Calculated properties

compound; system; theory; remark; ligand uptake energy (negative = exothermic) [eV]
pristine CaO(100) surface; reaction Ca(Me2amd)* + H(Me2amd)(g) → Ca(Me2amd)2* + H* (on O) (Me2amd = N,N'-dimethylacetamidinate) at a top Ca atom (originally bonded to 5 O), 1.37 nm² surface cell; rev-vdW-DF2//r2SCAN+rVV10; "not checked against measurements; a state may be metastable"; -1.03
a-Al2O3 surface, F surface density 7.2 nm⁻²; reaction Al* + F* + H(Me2amd)(g) → Al(Me2amd)* + HF(g) (Me2amd = N,N'-dimethylacetamidinate) at a top Al atom (originally bonded to 2 O and 2 F), 1.11 nm² surface cell; rev-vdW-DF2//r2SCAN+rVV10; "not checked against measurements; one patch of a glass that a learned potential made; the surface is metastable, as it has a lower form"; -0.28
ScF3(100) slab at its fivefold-coordinated site; reaction Sc* + pyridine(g) → Sc(py)* (py = pyridine) at a top Sc atom (originally bonded to 5 F), 1.62 nm² surface cell; RPBE//r2SCAN+rVV10; not checked against measurements; -0.93
CaF2(111) surface; reaction Ca(hfac)* + F* + Hhfac(g) → Ca(hfac)2* + HF(g) at a top Ca atom (originally bonded to 7 F), 1.52 nm² surface cell; ωB97M-V//r2SCAN+rVV10; not checked against measurements; -0.18
α-AlF3(01-12) with one extra AlF3 formula unit; reaction AlCl2* + F* + SiCl4(g) → AlCl3* + SiFCl3(g) at the added Al atom (originally bonded to 5 F), 1.92 nm² surface cell; RPBE//r2SCAN+rVV10; "not checked against measurements; a state may be metastable"; 0.08
NiCl2(10-14) surface; reaction Ni(dmae)* + Cl* + Hdmae(g) → Ni(dmae)2* + HCl(g) (dmae = 2-dimethylaminoethoxide) at a top Ni atom (originally bonded to 5 Cl), 1.44 nm² surface cell; HSE06-D3(BJ)//r2SCAN+rVV10; not checked against measurements; -0.19
fluorinated beta-Ga2O3(010), 11.6 F/nm²; reaction Ga* + F* + HI(g) → GaI* + HF(g) at a top Ga atom (originally bonded to 3 F and 2 O), 1.37 nm² surface cell; rev-vdW-DF2//r2SCAN+rVV10; "not checked against measurements; the surface is metastable, as it has a lower form"; -0.75
Co(0001) surface with an adatom; reaction CoCl2(PMe3)* + PMe3(g) → CoCl2(PMe3)2* at the added Co atom (originally bonded to 3 Co), 1.31 nm² surface cell; RPBE//r2SCAN+rVV10; "not checked against measurements; a ligand lies nearer to the terrace than to the adatom; a state may be metastable"; 0.13
AgCl(100) surface; reaction Ag(NH3)* + NH3(g) → Ag(NH3)2* at a top Ag atom (originally bonded to 4 Cl), 1.81 nm² surface cell; r2SCAN+rVV10; "not checked against measurements; a state is an ion pair, not a neutral adsorbed molecule; a state may be metastable; the whole slab distorted, so it may not be the real surface"; -0.57
clean w-ZnO(10-10); reaction ZnCl2* + NH3(g) → ZnCl2(NH3)* at a top Zn atom (originally bonded to 3 O), 1.34 nm² surface cell; RPBE//r2SCAN+rVV10; "not checked against measurements; a state may be metastable"; -0.97
bare amorphous HfO2; reaction Hf(acac)* + Hacac(g) → Hf(acac)2* + H* (on O) at a top Hf atom (originally bonded to 5 O), 1.19 nm² cell; RPBE//r2SCAN+rVV10; "not checked against measurements; a state may be metastable; crowded by its periodic images; one patch of a glass that a learned potential made"; 0.51
surface-fluorinated bixbyite In2O3(111) (F coverage: 3.4 atoms/nm²); reaction In(Me2amd)2* + F* + H(Me2amd)(g) → In(Me2amd)3* + HF(g) (Me2amd = N,N'-dimethylacetamidinate) at a top In atom (originally bonded to 3 O and 3 F), 1.78 nm² surface cell; ωB97M-V//r2SCAN+rVV10; "not checked against measurements; a state may be metastable"; 1.83
surface-fluorinated bixbyite Y2O3(111) (F coverage: 3.1 atoms/nm²); reaction YCl* + F* + HCl(g) → YCl2* + HF(g) at a top Y atom (originally bonded to 3 O and 3 F), 1.94 nm² surface cell; ωB97M-V//r2SCAN+rVV10; "not checked against measurements; a state may be metastable"; 0.04
CuCl2(001); reaction Cu* + CH3CN(g) → Cu(CH3CN)* at a top Cu atom (originally bonded to 4 Cl), 1.67 nm² cell; RPBE//r2SCAN+rVV10; "not checked against measurements; a lower magnetic state may exist; a state may be metastable; another spin state is close in energy; includes a change of distant moments; its electronic state is in doubt"; 0.31
AlOF (amorphous); reaction Al* + F* + HI(g) → AlI* + HF(g) at a top Al atom (originally bonded to 4 F and 2 O), 1.39 nm² cell of a rebuilt version of the surface; r2SCAN+rVV10; "not checked against measurements; one site of one small amorphous model"; 0.32
SnF4(001) surface; reaction Sn(SCH3)2* + F* + CH3SH(g) → Sn(SCH3)3* + HF(g) at a top Sn atom (originally bonded to 6 F), 1.65 nm² surface cell; RPBE//r2SCAN+rVV10; "not checked against measurements; a state may be metastable"; 0.12
MgCl2(10-14); reaction Mg* + THF(g) → Mg(THF)* at a top Mg atom (originally bonded to 5 Cl), 1.56 nm² cell; rev-vdW-DF2//r2SCAN+rVV10; not checked against measurements; -1.07
HfOF2 (amorphous); reaction HfCl2* + F* + SiCl4(g) → HfCl3* + SiFCl3(g) at a top Hf atom (originally bonded to 6 F), 1.39 nm² surface cell; r2SCAN+rVV10; "not checked against measurements; one site of one small amorphous model"; -0.23
Ir(111) surface with an adatom; reaction Ir* + HCOOH(g) → Ir(HCOO)* + 0.5 H2(g) at the added Ir atom (originally bonded to 3 Ir), 1.59 nm² surface cell; rev-vdW-DF2//r2SCAN+rVV10; "not checked against measurements; its electronic state is in doubt"; -1.41
GaF3 (amorphous); reaction Ga(acac)2* + F* + Hacac(g) → Ga(acac)3* + HF(g) at a top Ga atom (originally bonded to 5 F), 1.39 nm² surface cell; rev-vdW-DF2//r2SCAN+rVV10; "not checked against measurements; a state may be metastable; crowded by its periodic images; one site of one small amorphous model"; 0.19
amorphous HfF4; reaction Hf* + F* + HI(g) → HfI* + HF(g) at a top Hf atom (originally bonded to 6 F), 1.39 nm² cell; RPBE//r2SCAN+rVV10; "not checked against measurements; one site of one small amorphous model"; 0.58
fluorinated (-111) surface of monoclinic ZrO2 with 18.0 F atoms per nm²; reaction Zr* + F* + SiBr4(g) → ZrBr* + SiFBr3(g) at a top Zr atom (originally bonded to already come out onto the surface, 6.4 Å from its site, and has 6 F), 1.33 nm² cell of a rebuilt version of the surface; r2SCAN+rVV10; "not checked against measurements; a state may be metastable; the surface has many rebuilt forms, and lower ones may exist; the surface is metastable, as it has a lower form"; -0.34
β-phase ZrF4(100); reaction Zr* + pyridine(g) → Zr(py)* (py = pyridine) at a top Zr atom (originally bonded to 6 F), 1.54 nm² surface cell; rev-vdW-DF2//r2SCAN+rVV10; not checked against measurements; -1.54
CdF2(111) surface; reaction Cd* + F* + CH4(g) → Cd(CH3)* + HF(g) at a top Cd atom (originally bonded to 7 F), 1.50 nm² surface cell; rev-vdW-DF2//r2SCAN+rVV10; "not checked against measurements; a state may be metastable"; 1.90